ZrTiO4 (space group C2/m), (100) surface, 6.1 Å film by SevenNet-0 (machine-learned potential) => specific surface energy 0.48 J m⁻²
Hf1 Ir2 Nb1 O8 (space group #12), N_O defect (next to 1 Hf and 2 Ir), N doping level: 12.5% by vdW-DF2 (remark: doubtful: the average over energy may be far from the value at the Fermi level itself, and can even change the other way) => D(E) averaged from about 0.4 eV below to about 0.4 eV above E_F 0.210 states/eV per atom
F2 Sn1(001) surface (space group #92), 6.3 Å slab by DFT-PBE => ionization potential 5.49 eV
HfSiC2 (space group P3m1) by PET-OMAD-S (machine-learned potential) => Voigt–Reuss–Hill shear modulus 56.55 GPa, modulus of elasticity (Hill average) 152.6 GPa, elastic modulus C11 293.7 GPa, elastic modulus C12 99.66 GPa, elastic modulus C13 97.33 GPa, elastic modulus C33 347.6 GPa
Cr1 Fe2 Ni1 Ti4 (space group #160), neutral Cr_Ni defect, 32-atom supercell, elemental reference states by PET-OMat-S (machine-learned potential) => E_form 0.76 eV
t-HfO2(100) surface, 7.2 Å slab by PBE0@PBE => ionization potential 7.56 eV
Al2 As1 Ga1 P2 (space group #156) by DFT-r2SCAN => E_f -0.62 eV/atom
In2PSb (space group R3m), (11-20) surface, 6.7 Å film by DFT-PBE => ionization potential 4.87 eV